ωB97M-V/SMD//B3LYP-D4 gives the second intermediate along the pathway by which H3PO4 breaks the Mo–O bond of MoO2(OH)-OMoO2OH (a cluster representing MoO3) in water (4 further explicit waters, etchant at 1 mol/L, a path on which the metal first binds the new group; at this point: with the bond whole and a new group other than water on the metal) a Wiberg bond index (WBI) for the Mo-O bond to the departing group of 0.18, an IAO atomic charge at the Mo centre of 1.88 e and a net atomic charge of the leaving O from IAO population analysis of -0.80 e.
ωB97M-V/SMD//B3LYP-D4 gives the MoO3 cluster model MoO2(OH)-OMoO2OH in the intermediate state of its Mo–O bond-breaking reaction with H3PO4 in water (1 further explicit water, etchant at 1 mol/L, a path on which the metal first binds the new group; at this point: with the bond whole and a new group other than water on the metal) a Wiberg bond index (WBI) for the Mo-O bond to the departing group of 0.70, an IAO atomic charge at the Mo centre of 1.88 e and a net atomic charge of the leaving O from IAO population analysis of -0.78 e.